## Cr3Si (Pm-3n), randomly distributed Si_Cr substitutional defects, 6.2 defects per 100 total sites or 8% of Cr sites, initial moments parallel, no phonons, isotropic average, spin-up and spin-down conductivities summed
r²SCAN + Kubo-Greenwood on PBEsol geometries results
remark: spin mixing could raise it; some moments ended antiparallel, which may not be the lowest order; this functional tends to overestimate metals' moments
electrical resistivity in the T → 0 limit: 76.7 μΩ-cm
residual electrical resistivity normalized by defect concentration: 12 μΩ cm per % of sites

## TiSi2 (Fddd), randomly distributed Ar_Si substitutional defects, 4% of Si sites, equivalent to 2.9 per 100 total lattice sites, no thermal vibrations, isotropic average
r²SCAN + Kubo-Greenwood on PBEsol geometries results
electrical resistivity in the T → 0 limit: 81.6 μΩ-cm
residual electrical resistivity normalized by defect concentration: 29 μΩ cm per % of sites

## Al3Sc (Pm-3m), randomly distributed Ni_Al substitutional defects, 16% of Al sites, equivalent to 12.0 per 100 total lattice sites, no thermal vibrations, isotropic average
LDA + Kubo-Greenwood on PBEsol geometries results
electrical resistivity in the T → 0 limit: 88.8 μΩ-cm
residual electrical resistivity normalized by defect concentration: 7.4 μΩ cm per % of sites

## Mo (Im-3m), randomly placed F atoms on Mo sites, 3.0 per 100 lattice sites, atoms at rest, averaged over directions
PBEsol + Kubo-Greenwood results
remark: many defects may have changed form on relaxing
electrical resistivity in the T → 0 limit: 28.4 μΩ-cm
residual electrical resistivity normalized by defect concentration: 9.5 μΩ cm per % of sites

## amorphous phase of Ir50Ta50, prepared by melt quenching, static atoms
PBEsol + Kubo-Greenwood results
remark: the same calculation in r2SCAN missed its lab check on glasses; a learned potential made the glass
residual (temperature-independent) part of the resistivity: 171 μΩ-cm

## W (Im-3m), randomly distributed Hf_W substitutional defects, 3.0 defects per 100 lattice sites, static lattice, directionally averaged
LDA + Kubo-Greenwood on PBEsol geometries results
remark: the extrapolation to zero broadening is over 20% unsure; spin-orbit coupling, which is left out, would probably raise it
electrical resistivity in the T → 0 limit: 3.8 μΩ-cm
residual electrical resistivity normalized by defect concentration: 1.3 μΩ cm per % of sites

## amorphous phase of Ru45Al30C25, prepared by melt quenching, static atoms
PBEsol + Kubo-Greenwood results
remark: the same calculation in r2SCAN missed its lab check on glasses; some light atoms bonded to each other; a learned potential made the glass
residual (temperature-independent) part of the resistivity: 265 μΩ-cm

## MoSi2 (I4/mmm), randomly distributed Mo_Si substitutional defects, 5.8 defects per 100 total sites or 9% of Si sites, initial moments parallel, no phonons, isotropic average, spin-up and spin-down conductivities summed
LDA + Kubo-Greenwood on PBEsol geometries results
remark: the true value may be far higher, owing to localization; the host has few or slow carriers, so it may be off severalfold; run without spin, though such a defect may be magnetic; relaxed without spin
electrical resistivity in the T → 0 limit: 388 μΩ-cm
residual electrical resistivity normalized by defect concentration: 67 μΩ cm per % of sites

## CuAl2 (I4/mcm), randomly distributed Ru_Cu substitutional defects, 19% of Cu sites, equivalent to 6.2 per 100 total lattice sites, no thermal vibrations, isotropic average
PBEsol + Kubo-Greenwood results
electrical resistivity in the T → 0 limit: 33.4 μΩ-cm
residual electrical resistivity normalized by defect concentration: 5.4 μΩ cm per % of sites

## amorphous Ti36W24N40, melt-quenched, atoms at rest
PBEsol + Kubo-Greenwood results
remark: the same calculation in r2SCAN missed its lab check on glasses; its elements have begun to separate, so it may depend on the cell's size; a learned potential made the glass
residual (temperature-independent) part of the resistivity: 216 μΩ-cm

## NiAl (Pm-3m), randomly distributed W_Al substitutional defects, 12% of Al sites, equivalent to 6.1 per 100 total lattice sites, no thermal vibrations, isotropic average
LDA + Kubo-Greenwood on PBEsol geometries results
electrical resistivity in the T → 0 limit: 86.8 μΩ-cm
residual electrical resistivity normalized by defect concentration: 14 μΩ cm per % of sites

## Rh (Fm-3m), randomly distributed Mo_Rh substitutional defects, 2.9 defects per 100 lattice sites, static lattice, directionally averaged
PBEsol + Kubo-Greenwood results
electrical resistivity in the T → 0 limit: 6.1 μΩ-cm
residual electrical resistivity normalized by defect concentration: 2.1 μΩ cm per % of sites

## Ir (Fm-3m), randomly distributed Ta_Ir substitutional defects, 5.8 defects per 100 lattice sites, static lattice, directionally averaged
LDA + Kubo-Greenwood on PBEsol geometries results
remark: spin-orbit coupling, which is left out, would probably raise it
electrical resistivity in the T → 0 limit: 17.1 μΩ-cm
residual electrical resistivity normalized by defect concentration: 3.0 μΩ cm per % of sites

## Al (Fm-3m), randomly distributed Zn_Al substitutional defects, 12.0 defects per 100 lattice sites, static lattice, directionally averaged
PBEsol + Kubo-Greenwood results
electrical resistivity in the T → 0 limit: 1.9 μΩ-cm
residual electrical resistivity normalized by defect concentration: 0.16 μΩ cm per % of sites

## V3Si (Pm-3n), random distribution of V on the Si sublattice, 25% of Si sites, equivalent to 6.2 per 100 total lattice sites, no thermal vibrations, isotropic average
r²SCAN + Kubo-Greenwood on PBEsol geometries results
remark: may be somewhat high, as the method gives the perfect crystal a resistivity too
electrical resistivity in the T → 0 limit: 74.0 μΩ-cm
residual electrical resistivity normalized by defect concentration: 12 μΩ cm per % of sites

## amorphous phase of Co35Ta65, melt-quenched, ferromagnetic initial moments, static lattice, two-current model
LDA + Kubo-Greenwood on PBEsol geometries results
remark: the same calculation in PBEsol missed its lab check on glasses; spin mixing could raise it; a learned potential made the glass
residual (temperature-independent) part of the resistivity: 130 μΩ-cm

## amorphous phase of Mo45Si30C25, prepared by melt quenching, static atoms
PBEsol + Kubo-Greenwood results
remark: the same calculation in r2SCAN missed its lab check on glasses; some light atoms bonded to each other; a learned potential made the glass
residual (temperature-independent) part of the resistivity: 207 μΩ-cm

## amorphous phase of Ta72N18O10, prepared by melt quenching, static atoms
PBEsol + Kubo-Greenwood results
remark: the same calculation in r2SCAN missed its lab check on glasses; a learned potential made the glass
residual (temperature-independent) part of the resistivity: 191 μΩ-cm

## Ta (Im-3m), randomly placed Ar atoms on Ta sites, 3.0 per 100 lattice sites, atoms at rest, averaged over directions
LDA + Kubo-Greenwood on PBEsol geometries results
remark: many defects may have changed form on relaxing
electrical resistivity in the T → 0 limit: 22.0 μΩ-cm
residual electrical resistivity normalized by defect concentration: 7.3 μΩ cm per % of sites

## ZrSi2 (Cmcm), randomly distributed Zr_Si substitutional defects, 18% of Si sites, equivalent to 11.8 per 100 total lattice sites, no thermal vibrations, isotropic average
LDA + Kubo-Greenwood on PBEsol geometries results
remark: the lattice partly rebuilt itself on relaxing; a cell changed shape, which a film might not allow
electrical resistivity in the T → 0 limit: 197 μΩ-cm
residual electrical resistivity normalized by defect concentration: 17 μΩ cm per % of sites

## CoSi2 (Fm-3m), randomly distributed F_Co substitutional defects, 17% of Co sites, equivalent to 5.8 per 100 total lattice sites, no thermal vibrations, isotropic average
LDA + Kubo-Greenwood on PBEsol geometries results
remark: many defects may have changed form on relaxing; not fully relaxed
electrical resistivity in the T → 0 limit: 175 μΩ-cm
residual electrical resistivity normalized by defect concentration: 30 μΩ cm per % of sites